Simulation summary

La6MoO12 in R-3, La vacancy, in the growth that favours it most
functional: r²SCAN with HSE06 band edges
remark: further charges may be stable
defect formation energy at mid-gap: 3.69 eV

Ca5Al2Sb6 in Pbam, Ca vacancy, site 4g at 0.17 0.51 0, in the growth that favours it most
functional: r²SCAN+rVV10 with HSE06 band edges
remark: further charges may be stable
defect formation energy at mid-gap: 1.11 eV

barium disulfide in C2/c, V_Ba defect, in the growth that favours it most
functional: r²SCAN+rVV10 with HSE06 band edges
remark: further charges may be stable
defect formation energy at mid-gap: 1.81 eV

bixbyite indium oxide in Ia-3, Ga_In defect, site 8a at 0 0 0, in the growth that favours it most
functional: r²SCAN with HSE06 band edges
remark: further charges may be stable
defect formation energy at mid-gap: 0.38 eV